## (110)-oriented Ga$_2$Cu$_3$Ca surface (Cmmm, #65)
r²SCAN results
surface energy per unit area: 1.0 J/m^2

## ZrRhCu2 (Pmmn), (211) surface
r2SCAN+rVV10 results
surface energy per unit area: 2.2 J/m^2